DFT results

According to rev-vdW-DF2, the AlClI* → AlCl* + I* step on Al-terminated D0₂₃-ZrAl₃(110) has a d(Al–I) at the transition state for the bond being cleaved of 3.03 angstrom, a magnitude of the imaginary frequency at the transition state in the rigid-slab approximation of 30 cm-1, a q_Bader(ads) at the TS of -0.76 e and a ZPE(TS) − ZPE(reactant state) of -0.01 eV. According to rev-vdW-DF2, the reaction AlI2* → AlI* + I* on Al/Cu-terminated θ-CuAl2(101) has a d(Al–I) at the transition state for the bond being cleaved of 3.60 angstrom, a magnitude of the imaginary frequency at the transition state in the rigid-slab approximation of 19 cm-1, a q_Bader(ads) at the TS of -0.31 e and a ZPE(TS) − ZPE(reactant state) of -0.01 eV.